First-principles data

Compound; Symmetry; System; Method; Result
B₂Ga₂N₅Sc; R3m, no. 160; -; PET-MAD-S 1.6 (machine-learned potential); enthalpy of formation -0.69 eV/atom
CrF₆Sb; R3̄, no. 148; -; SevenNet-l3i5 (machine-learned potential); "polycrystalline shear modulus in the Voigt-Reuss-Hill approximation 17.47 GPa; polycrystalline Young's modulus (Hill) 36.74 GPa; C11 33.12 GPa; C12 -9.35 GPa; C13 11.84 GPa; C33 43.96 GPa"
AsIn₂Sn; P6₃/mmc, no. 194; -; DFT-HSE06; enthalpy of formation 0.00 eV/atom
Cu₂PbS₄Zn; Ama2, no. 40; -; DFT-r2SCAN; "theoretical density 5.303 g/cm^3; ⟨dNN⟩ 2.327 Å; unit-cell parameter a 7.765 Å; length of lattice vector b 7.763 Å; c-axis lattice parameter 10.97 Å; avg. NN distance at the Pb site (4 neighbors) 2.607 Å"
NiSe₄Y₅; I4/m, no. 87; ε_biax = +2.4% in the (001) plane; DFT-HSE06; atomic volume 24.6 Å³/atom
O₆SbSrV; P1̄, no. 2; P1̄ chemical order, 67% hetero-pairs; DFT-PBEsol; enthalpy of formation -2.24 eV/atom
Al₂Ni₄SnY; R3̄m, no. 166; -; DFT (LDA); electronic DOS in a window of about ±0.2 eV centered on the Fermi energy 0.633 states/eV per atom
H₅K₂Sc; P4/mmm, no. 123; -; DFT-HSE06; "theoretical density 1.349 g/cm^3; ⟨dNN⟩ 2.221 Å; unit-cell parameter a 6.359 Å; c-axis lattice parameter 3.901 Å; avg. NN distance at the Sc site (6 neighbors) 1.965 Å"
C₅Si₄Ti; R3m, no. 160; uniaxially strained by -1% along [11̄00]; DFT-PBEsol; "directionally averaged hole effective mass (harmonic mean) 0.866 m_e; elastic strain energy 1.340 meV/atom; tension-positive uniaxial stress -3.889 GPa"
Ni2HgGa; P42/mmc; -; DFT-r2SCAN; "theoretical density 11.74 g/cm^3; ⟨dNN⟩ 2.531 Å; unit-cell parameter a 6.190 Å; c-axis lattice parameter 5.725 Å; avg. NN distance at the Ni site (12 neighbors) 2.691 Å"
ordered SrTa₀.₅Nb₀.₅NO₂; P4bm, no. 100; -; MACE-MPA-0 (machine-learned potential); atomic volume 13.6 Å³/atom
NbSe₂; Pa3̄, no. 205; -; rev-vdW-DF2; enthalpy of formation -0.44 eV/atom
CuNiRu₄; P3m1, no. 156; -; DFT-r2SCAN; atomic volume 12.9 Å³/atom
Co₃Ni₄Pd; C2/m, no. 12; +2% biaxial (100) strain at constant perpendicular cell length; SevenNet-0 (machine-learned potential); "elastic strain energy 12.20 meV/atom; average in-plane stress (σxx + σyy)/2 (tensile > 0) 8.155 GPa"
BaLi2GeS4; I-42m; -; DFT-PBEsol; atomic volume 22.0 Å³/atom
AgAuCoSn₂; P3m1, no. 156; non-spin-polarized; DFT (LDA); electronic DOS in a window of about ±0.4 eV centered on the Fermi energy 0.465 states/eV per atom